Computed values

We ran r²SCAN on ThSi in Pnma and found that its bulk modulus B is 98 GPa.

When Ti4NaTe8 in R-3m is calculated with r2SCAN+rVV10, the bulk modulus B is 22 GPa.

We ran r²SCAN on Ce2CaPN5 in I4/mcm and found that its bulk modulus B is 159 GPa.

When Sc4SeS4 in Cm is calculated with r2SCAN+rVV10, the bulk modulus B is 78 GPa.

When Pd4Co3 in C2/m is calculated with r²SCAN, the bulk modulus B is 175 GPa.

When In2Pd3Sr in P6/mmm is calculated with r2SCAN+rVV10, the bulk modulus B is 99 GPa.

We ran r²SCAN on FeAsSe in P21/c and found that its bulk modulus B is 132 GPa.

When Hf2YN3 in P6_3/mmc is calculated with r²SCAN, the bulk modulus B is 230 GPa.

We ran r²SCAN on HfZnO3 in R-3 and found that its bulk modulus B is 173 GPa.

When Ag3Ti in P4/nmm is calculated with GGA-PBEsol, the bulk modulus B is 121 GPa.

We ran r²SCAN on Ni4InSb in Cmcm and found that its bulk modulus B is 155 GPa.

We ran r²SCAN on ericlaxmanite (Cu4O9As2) and found that its bulk modulus B is 75 GPa.

When ordered HgSe0.25S0.75 in P-43m is calculated with r²SCAN, the bulk modulus B is 55 GPa.

We ran r2SCAN+rVV10 on wurtzite cadmium(II) sulfide and found that its bulk modulus B is 63 GPa. As measured, it has a bulk modulus of 62 GPa (wurtzite, 298 K).

We ran r²SCAN on AgNpO4 in P21/c and found that its bulk modulus B is 69 GPa.

When Ni12Fe3Ge in P4/mmm is calculated with r²SCAN, the bulk modulus B is 211 GPa.

When Pd3CuZn4 in P4/mmm is calculated with r²SCAN, the bulk modulus B is 153 GPa.

We ran r²SCAN on ZrNiAl-type AlPdY and found that its bulk modulus B is 100 GPa.

We ran r2SCAN+rVV10 on lithium selenogallate in Pna2_1 and found that its bulk modulus B is 41 GPa.

When Ca2Cu4GaSi3 in P4mm is calculated with r²SCAN, the bulk modulus B is 95 GPa.

We ran r2SCAN+rVV10 on Sc2GeSe in R-3m and found that its bulk modulus B is 82 GPa.

When GaHf in Pnma is calculated with r²SCAN, the bulk modulus B is 134 GPa.

When Tl2CsBS3 in P2_1/m is calculated with r2SCAN+rVV10, the bulk modulus B is 18 GPa.

When ReO3-type uranyl oxide is calculated with r2SCAN+U, the bulk modulus B is 163 GPa.